Computed values

BaSr2Bi2 (P-3m1) by r2SCANh -> computed energy band gap 1.09 eV
InAgP₂Se₆ (P3̄1c), sheet, 4-layer-thick film by r2SCAN+D3(BJ) -> average electron effective mass 0.19 m_0
Zn₃SSe₂ (I4̄m2), phosphorus substitutional on selenium, site fraction 1/10 by r2SCAN -> lattice parameter a 3.930 angstrom, lattice parameter c 16.66 angstrom, mean distance between the dopant and its 4 nearest neighbours 2.301 angstrom, relative change in mean atomic volume -0.903 %
GaNiRuMn (F4̄3m), (1 1 0) surface plane, slab thickness = 4.1 Å by PBEsol+SOC -> computed energy band gap 0.00 eV
CaFe2Si2 (I4/mmm), (101) surface, 3.6 Å film by HSE12s -> electronic DOS in a window of about ±0.2 eV centered on the Fermi energy 0.280 states/eV per atom, highest spin moment of any atom 2.887 Bohr magnetons
Ni₅GeAs₂, (001) film, approximately 11 Å thick, indexed in the unit cell of the ordered structure by OFR2 -> electronic DOS in a window of about ±0.2 eV centered on the Fermi energy 0.608 states/eV per atom
Hg₃As₂Cl₂ (P1̄), selenium substitutional on chlorine, site fraction 1/10 by HSE06+D3(BJ) -> computed width of the largest electronic gap close to EF 0.791 eV, computed energy gap between occupied and unoccupied states 0.000 eV
PtMo (P4/mmm), (1 0 1) surface plane, slab thickness = 9.0 Å by HSE06 -> electron work function 5.02 eV
Pb₃S₂I₂, (110) film, thickness: approx. 12 Å, indexing: ordered cell, substitution: Sr for outermost Pb by HSEsol -> conduction band minimum below the vacuum level 3.79 eV
SnAg₅ (C2/m) by HSE06 (remark: doubtful: it includes the strain energy of another functional's geometry) -> formation energy from the elements -0.01 eV per atom
BiSc₂Se (R3m), (112̄0) surface plane, slab thickness = 5.8 Å by r2SCAN -> electronic DOS in a window of about ±0.2 eV centered on the Fermi energy 0.657 states/eV per atom
Rh₁₀Ag₂Ir₃Fe (Pmm2), two dopants in close proximity by PBEsol -> electronic DOS in a window of about ±0.4 eV centered on the Fermi energy 1.215 states/eV per atom, DOS spin polarization near EF -4.17 %, highest spin moment of any atom 3.110 Bohr magnetons, pair interaction energy E_int (negative values indicate attraction) -0.159 eV